First-principles data

According to r²SCAN+SOC, mobile electrons in olivine-type Mg2GeS4 has a Seebeck coefficient (1e+18 cm⁻³ doping, 300 K) of -493 μV K⁻¹, a Seebeck coefficient (1e+19 cm⁻³ doping, 300 K) of -299 μV K⁻¹, a Seebeck coefficient (1e+20 cm⁻³ doping, 300 K) of -131 μV K⁻¹ and a Seebeck coefficient (1e+21 cm⁻³ doping, 300 K) of -33 μV K⁻¹. According to HSE06+SOC, valence-band holes in rhombohedral Sn2P2S6 (R-3) has a Seebeck coefficient (1e+18 cm⁻³ doping, 300 K) of 619 μV K⁻¹, a Seebeck coefficient (1e+19 cm⁻³ doping, 300 K) of 421 μV K⁻¹, a Seebeck coefficient (1e+20 cm⁻³ doping, 300 K) of 227 μV K⁻¹ and a Seebeck coefficient (1e+21 cm⁻³ doping, 300 K) of 65 μV K⁻¹.